First-principles data

PBEsol run on ilmenite-type LiAsO3, -1.6% biaxial strain in the (0001) plane finished: strain normal to the (0001) plane = 0.468 %
PBEsol run on Cr5 Fe1 Se3 Te3 (P3m1, trigonal), -1.5% biaxial strain in the (0001) plane finished: strain normal to the (0001) plane = 1.347 %
PBE run on ordered Zn0.5Cd0.5Se (P3m1, trigonal), +3.6% biaxial strain in the (0001) plane finished: strain normal to the (0001) plane = -2.387 %
PBE run on Ag2 Au5 (R-3m, rhombohedral), -0.75% biaxial strain in the (0001) plane finished: strain normal to the (0001) plane = 0.797 %